First-principles data

Formula; System; Method; Remark; Binding energy E_b of the chlorine 2p3/2 level with respect to the vacuum level of the surface without adsorbates (calibrated to one measured line) [eV]
α-cristobalite SiO2(101) slab with single (Q3) silanols at a coverage of 4.9 nm⁻²; "Cl atom (in Cl3HW; bonded to W; Cl-W 2.27 Å) of the adsorbed product of the step O-WCl4* + AlHMe2 → O-WHCl3* + AlMe2Cl (earlier: WCl5 binds at O-H and loses Cl as HCl), coverage 0.61 per nm²"; PBEsol ΔSCF on r2SCAN+rVV10 geometries; "its lab check passed, but had no case like this; the product may have lower forms; less sure, as electrons probably drifted into a level that the hole pulls down"; 204.75
hydroxylated m-HfO2(001) at a bridging OH coverage of 7.6 nm⁻²; "Cl atom (in Cl2HHfO; bonded to Hf; one of 2 alike) of the adsorbed product of the step O-HfCl3* + H2O → O-HfCl2(OH)* + HCl (earlier: HfCl4 binds at O-H and loses Cl as HCl), coverage 0.95 per nm²"; PBEsol ΔSCF on r2SCAN+rVV10 geometries; "its lab check passed, but had no case like this; the product may have lower forms"; 203.41